a (1 1 0)-oriented ZrCoNiZn surface [F-43m] (8.5-Å-thick slab) was studied in r²SCAN, where its ⟨d_NN⟩ equals 2.506 Å, its film thickness (nucleus to nucleus) equals 6.553 Å and its shortest nearest-neighbor distance equals 2.444 Å. Within r²SCAN, a (1 0 0)-oriented Rb3NiO2 surface [P42/mnm] (12.5-Å-thick slab) is found to have a ⟨d_NN⟩ of 2.202 Å, a film thickness (nucleus to nucleus) of 10.09 Å and a shortest nearest-neighbor distance of 1.706 Å. a (1 1 0)-oriented VMo3 surface [Fm-3m] (4.4-Å-thick slab) was studied in r²SCAN, where its ⟨d_NN⟩ equals 2.492 Å, its film thickness (nucleus to nucleus) equals 2.020 Å and its shortest nearest-neighbor distance equals 2.469 Å. Within r²SCAN, the (001) surface of Ba2MoO4 [I4/mmm] (6.7 Å film) is found to have a ⟨d_NN⟩ of 2.251 Å, a film thickness (nucleus to nucleus) of 4.131 Å and a shortest nearest-neighbor distance of 1.994 Å.